{"compound": "B4 ZnO", "system": "point defect P_{O}, charge 0, spin 1/2, about C1 symmetry, nucleus: O with 4 Zn at 1.97 to 1.99 Å, 3.29 Å from the atom with the most spin", "method": "hybrid DFT (HSE06)", "net p spin on the atom (in its PAW sphere) [electrons]": 0.032}